| formula | space group | case | theory | remark | result |
|---|---|---|---|---|---|
| otherwise H-saturated 4H-SiC(0001̄) | - | reaction SiH3CH3(g) → SiH2CH3* + H* (dissociative adsorption) at two neighbouring top atoms (bare C and bare C), lateral cell area of 0.98 nm² | RPBE//r2SCAN+rVV10 | not checked against measurements | E_ads of the unreacted molecule (negative = bound) 0.16 eV; reaction energy with the separated reactants as the zero of energy, to the product -3.46 eV |
| amorphous InGaZnO₄ generated with a cooling rate of 3 K/ps | - | In atom (neighbours O at 2.03, 2.09, 2.11, 2.19 and 2.27 Å; nearest metal Zn at 3.07 Å), quenched structure 5, no defects | r2SCAN meta-GGA | not checked against measurements; a learned potential made the glass | initial-state ΔBE(In 1s) vs. the In mean in the defect-free film -0.19 eV |
| a-SiO₂ (4.1 OH/nm²) | - | reaction MoOF4 → MoOF3* + F* at a full inhibitor layer of (dimethylamino)trimethylsilane (bound by SiMe3(NMe2) + H* → SiC3H9* + C2H7N; 2.8 per nm²), less one molecule per cell,, slab cell with a surface area of 1.45 nm² | r2SCAN+rVV10 | not checked against measurements; one patch of a glass that a learned potential made; the slab has a lower form | ΔE_rxn (separated reactants → adsorbed products) -0.80 eV |
| w-AlN:Y with Y at 33.3% of cation sites | - | (0001) layer biaxially strained by +2%, one quasi-random Al₃₂Y₁₆N₄₈ structure, one polar domain | DFT (PBEsol) | the same calculation in r2SCAN+rVV10 missed its lab check | piezoelectric charge constant d33,f of a clamped film, perpendicular to the film plane 13.61 pm/V |
| reaction Ru(acac)3* → Ru(acac)2* + acac* on Ru(0001) precovered with 0.6 acac per nm² | - | 1.59 nm² cell, acac: acetylacetonate | harmonic transition-state theory on rev-vdW-DF2 | this method missed its lab check on clean surfaces' barriers; the barrier may be too high, as the path starts above the reactants' lowest state; DFT didn't follow the whole path; may be too fast, as any rise to the separated fragments isn't counted | log10 of the forward rate constant in s⁻¹ at 200 °C 0.4; log10 of the forward rate constant in s⁻¹ at 300 °C 2.5; log10 of the forward rate constant in s⁻¹ at 400 °C 4.1 |
| SiPh(OMe)3 adsorbed on Si(100)-(2×1), with one Cl on each dimer atom | - | molecular adsorption, coverage 0.42 nm⁻² | RPBE-D3//r2SCAN+rVV10 | not checked against measurements | ΔE_ads (negative means binding) -0.50 eV |
| SrHfO₃ with the perovskite structure | - | (111)-oriented film under +2% biaxial strain, space group P21/c | r2SCAN+rVV10 | not checked against measurements | Hf-site ECoN 6; max. Hf displacement from ideal site 0.00 Å; max. O displacement from ideal site 0.40 Å |
| zinc-blende GaAs | F-43m | Ru on Ga's site, charge +1, atom: Ga with 4 As at 2.45 to 2.50 Å, 4.0 Å from the defect | r2SCAN ΔSCF | such values missed their lab check, which had only other elements; one k-point can split like atoms by about 0.3 eV | Ga 2p core-level binding energy shift from the defect-free crystal 0.15 eV; initial-state component of the gallium 2p XPS chemical shift, referenced to the defect-free host 0.20 eV; final-state contribution to the Ga 2p core-level shift relative to the perfect crystal -0.05 eV |
| gas-phase dissociative electron attachment e⁻ + P(NMe2)3 → P(NMe2)2 + NMe2⁻ | - | - | PBE0-D3(BJ)//ωB97X-D3(BJ) | not checked against measurements | thermochemical threshold Eth(0 K) 2.38 eV |
| an O vacancy near the interface of SiO2 on Si0.5Ge0.5(001) strained to Si | - | 4.5 Å into the amorphous SiO2 from interface 2, at a site bonded to 2 Si | HSE06 hybrid DFT | one site in one model; one charge is only metastable; this method missed its lab check; includes rebonding | mass-weighted atomic displacement on charge capture or emission, ΔQ (+1/0) 14.6 amu^½ Å |
| amorphous InZnO_x (In/Zn = 1/1) | - | In atom (bonded to 5 O; 3.94 Å from the defect) at an O vacancy (charge 0; the missing O was bonded to 1 In and 3 Zn; nearest metals Zn at 1.4 Å, Zn at 1.8 Å, Zn at 1.9 Å, In at 2.3 Å and Zn at 3.0 Å) | HSE06 on r2SCAN geometries | such values missed their lab check, which had only other elements; a learned potential made the glass | quadrupole coupling constant C_Q of ¹¹⁵In 161 MHz |
| regular As-As bond near the Al₂O₃/As-terminated In₀.₅Ga₀.₅As(001) interface | - | 1.2 Å into the In0.5Ga0.5As from interface 1, the upper As-terminated (001) face of In0.5Ga0.5As against Al2O3, total charge 0, reaction: among the atoms of As-As + HF, a step that breaks As-As, Al-O and F-H and forms As-As, As-H, Al-F and Al-F | RPBE + transition-state theory with a kT/h prefactor | one path at one site in one model; a more direct path may be much lower; an end point may not be fully relaxed; not checked against measurements | common logarithm of the zero-point-corrected back-reaction rate in s⁻¹ at 125 °C -6.4; common logarithm of the zero-point-corrected back-reaction rate in s⁻¹ at 400 °C 1.7 |